First-principles data

At the hybrid DFT (HSE06) level, a Na4Se4Sn(001) slab (P-42_1c) (10.9 Å thin film) shows a computed direct band gap of 2.623 eV. At the DFT (r2SCAN) level, Ga_Ge (site 1 of 3) in Ge7Ni12Pt2 (P-6) (1-in-14 replacement) shows a length of lattice vector a of 10.10 Å, a c lattice constant of 2.902 Å, an average nearest-neighbor distance at the 9-coordinate dopant site of 2.461 Å and a ΔV/V (per-atom volumes) of -0.184 %. At the hybrid DFT (HSE06) level, the (010) surface of K2Ni3S4 (Fddd) (9.9 Å film) (remark: doubtful) shows a work function of 4.16 eV. According to PBEsol+D3, Sb2SSe2 (R3m) has a reciprocal of the direction-averaged inverse hole effective mass of 0.379 m_e. At the DFT (PBEsol) level, Cl4CsH2Rb (I422) shows a VRH shear modulus G of 5.88 GPa, an isotropic Young's modulus in the Voigt–Reuss–Hill (VRH) scheme of 15.41 GPa, an elastic stiffness c11 of 21.04 GPa, an elastic stiffness c12 of 12.92 GPa, an elastic stiffness c13 of 8.85 GPa and an elastic stiffness c33 of 19.21 GPa. According to SevenNet-0 (machine-learned potential), Hf substituting for Nb in NbNiB (P-62m) (1 in 9) has a substitution energy E_sub of -0.48 eV. According to DFT (r2SCAN), a neutral Cu vacancy in Ti6MoCu (I4/mmm) (32-atom cell, from the pure elements) has a ΔE_f of 1.79 eV. At the optB88-vdW level, C3Hf2V (I4/mmm) shows a DOS near E_F (about ±0.2 eV) of 0.388 states/eV per atom. According to LAK, Vac_H (q = 0) (site 1 of 3) in H3KO2 (P2_1/c) (relative to the pure elements, supercell of 24 atoms) (remark: doubtful: it includes the strain energy of another functional's geometry) has a ΔE_f of 2.92 eV. According to SevenNet-0 (machine-learned potential), an AuMgSr(001) slab (Pnma) (8.9 Å thin film) has a surface energy σ of 0.41 J/m^2. At the PBEsol+DMFT level, an AlCo2Zr2(100) slab (Immm) (6.0 Å thin film) shows a computed VBM–CBM gap of 0.00 eV. According to OFR2, Sn_Mg (12-fold site) in anticotunnite Mg2Si (1-in-16 replacement) (remark: doubtful: it includes the strain energy of another functional's geometry) has a substitution energy E_sub of 0.86 eV. At the HISS level, a two-dimensional structure of GeO (Pmn2_1) (2L) shows a computed VBM–CBM gap of 3.11 eV. At the TM level, an AgAl2Au2Ca(11-20) slab (P-3m1) (8.9 Å thin film) shows a work function of 4.15 eV. According to AM05, a CrF8Mn2Sr(100) slab (Cmmm) (7.0 Å thin film) (remark: not the ground state) has a valence band maximum below the vacuum level of 3.51 eV. According to TM, the (11-20) surface of YGaN2 (P3m1) (7.0 Å film) has an electron affinity (EA) of 2.31 eV.